With HSE06, we obtain for substitutional tellurium on the oxygen site in monoclinic HfO2 in P2_1/c (O sublattice position coordinated by 3 Hf atoms, mean separation 2.08 Å, total spin magnetization 1 μB (charge state +1), 0 μB (charge state 0)) (remark: it has rearranged away from the named sites; one charge is never the lowest (negative U); the host also self-traps holes; such values missed their lab check) a luminescence band width at 0 K for capture of a hole by the defect with charge 0 of 0.45 eV.
With rev-vdW-DF2, we obtain for SiCl2* → SiCl* + Cl* on Ni(111) a length of the breaking Si-Cl bond in the transition state of 2.54 Å, a TS imaginary mode frequency with a frozen slab (absolute value) of 90 cm-1, a transition-state net Bader charge of the adsorbate of 0.10 e and a ZPE correction to E_a,fwd of -0.01 eV.
Calculations on the (112)[1-10] symmetric tilt grain boundary in θ-CuAl2 with r2SCAN (remark: not checked against measurements; may include another fault beside the boundary; a lower structure may exist) yield a GB energy of 0.232 J/m2 and a ΔV/A of 0.06 Å.
Calculations on polar orthorhombic (Pca21) ZrO2 ((001) film at -2% biaxial strain, uniform polarization reversal through the tetragonal structure) with PBEsol (remark: not checked against measurements) yield a polarisation switching barrier of 43.5 meV per formula unit and a spontaneous polarisation along c, taken as half the switched charge of 61.0 μC cm⁻².
With PBEsol, we obtain for pseudomorphic Pd/Rh(100) (remark: the same calculation in r2SCAN+rVV10 missed its lab check on wetting) an energy cost per film atom of growing monolayer 1 from strain-free bulk metal (negative when wetting is favoured) of -0.36 eV, an energy change per atom on transferring metal from its unstrained bulk to monolayer 2 of 0.00 eV, an energy change per atom on transferring metal from its unstrained bulk to monolayer 3 of 0.04 eV, a Δγ for the first monolayer, bulk-metal reference of -0.81 J/m2, an E_b(1 ML) = (E_slab + N E_atom − E_ML/slab)/N of 4.80 eV and a burial energy per atom of the first monolayer, below the substrate's top layer of 0.62 eV.
With rev-vdW-DF2, we obtain for atomic H on the Si-terminated C54-TiSi2(111) surface precovered with 15.4 Si atoms/nm² (supercell area of 1.82 nm²) (remark: this method missed its lab check on clean surfaces; the surface itself rearranges; the layer rearranges into a lower form than its reference; the layer is metastable; the clean surface's cell may differ in width) a coverage-induced change in adsorption energy from the clean surface (positive if weaker) of -0.19 eV.
With LDA, we obtain for wurtzite AlN ((0001) film at +2% biaxial strain) (remark: not checked against measurements) an ε_11^S (static, ⊥ c) of 8.40 and a κ_33 (static, fixed strain) of 9.99.
Calculations on Si-site Sb at the (011) twin boundary in NiSi (MnP structure type) (one impurity atom per 0.66 nm²) with r2SCAN (remark: not checked against measurements) yield an impurity segregation energy at the most favourable site with respect to a substitutional lattice site in bulk NiSi (negative = exothermic) of -0.24 eV.